Simulation summary

Task: estimate the DFT (r2SCAN) result for vanadium gallium carbide (V3Ga2C) [P4_132, #213].
Answer: calculated gap between the highest occupied and lowest unoccupied levels 0.000 eV

Q: What does LAK give for substitutional cobalt on the titanium site (CoTi) in cubic TiSrO3 [Pm-3m, #221] (1 of 8 replaced)?
A: The net spin magnetic moment per cell is 5 μB and the largest local spin magnetic moment μ_spin is 3.294 μB.

Task: estimate the SOGGA result for Zr substituting for In in Zn2InPN4 [Pmn21] (1 in 4) (remark: doubtful: the moment doesn't fit the electron count, so bands are partly filled on this k-mesh).
Answer: calculated widest band gap in the vicinity of the Fermi level 1.662 eV and calculated gap between the highest occupied and lowest unoccupied levels 0.000 eV

Task: estimate the LDA+U result for manganese oxide (MnO) [P4_2/mmc, #131].
Answer: net spin moment 2.1 μ_B/atom

Q: What does HISS give for the Fe-Co-Ni compound Fe3CoNi12 [Amm2, #38]?
A: The calculated band gap is 0.0 eV.

Q: What does DFT (r2SCAN) give for the Fe-Ir-Rh compound FeIr2Rh [I4/mmm, #139]?
A: The length of lattice vector a is 3.807 Å, the c-axis length is 7.542 Å, the calculated density is 16.51 g/cm3, the average nearest-neighbor distance is 2.679 Å and the separation of the closest pair of atoms is 2.679 Å.

Q: What does r²SCAN+rVV10 give for the (010) surface of calcium manganese fluoride (CaMnF6) [C2/m, #12] (5.7 Å thick film)?
A: The net spin moment is 0.4 μ_B/atom.

Q: What does PBEsol+D3(BJ) give for the (11-20) surface of ordered BaCd0.5Zn0.5OS [P3m1, #156] (4.1 Å thick film)?
A: The EA is 1.2 eV.

Task: estimate the DFT (LDA) result for the (100) surface of gallium antimonide (GaSb) [I-4m2, #119] (13.6 Å thick film).
Answer: electronic DOS in a window of about ±0.2 eV centered on the Fermi energy 0.461 states/eV per atom

Task: estimate the PBEsol+DMFT result for substitutional nickel on the indium site (NiIn) in indium nitride (InN) [F-43m, #216] (12.5% Ni doping).
Answer: largest persistent d-electron local moment in the paramagnet 2.636 μB and largest equal-time local magnetic moment of any d shell 2.699 μB

Q: What does hybrid DFT (HSE06) give for the (001) surface of Mg-Zr compound Mg3Zr4 [I4/mmm, #139] (16.9 Å thick film)?
A: The calculated band gap is 0.0 eV.

Q: What does DFT (r2SCAN) give for the V-Fe-Ir compound V6FeIr [Pm-3, #200]?
A: The E_f is -0.3 eV/atom.

Q: What does r²SCAN+D3(BJ)-ATM give for the (001) surface of V [Pm-3n] (8.9 Å film)?
A: The WF is 4.3 eV.
Measurements on V (Im-3m) find a work function of 4.44 eV (contact potential).

Task: estimate the vdW-DF-C09 result for the Ca-Mg-La-Pt compound CaMgLaPt2 [F222, #22] (remark: doubtful: it includes the strain energy of another functional's geometry).
Answer: ΔE_mix vs. I4/mmm Mg2LaPt2 and I4/mmm Ca2LaPt2 6.583 meV/atom

Q: What does N12 give for substitutional silicon on the carbon site (SiC) in ordered Sc2CS0.5Se0.5 [P-6m2, #187] (1 of 8 replaced) (remark: doubtful: it includes the strain energy of another functional's geometry)?
A: The substitutional energy is 1.0 eV.

Task: estimate the vdW-DF2 result for substitutional boron on the germanium site (BGe) in ordered BeGeP0.5As1.5 [C2, #5] (1 of 8 replaced) (remark: doubtful: it includes the strain energy of another functional's geometry).
Answer: substitutional energy 1.0 eV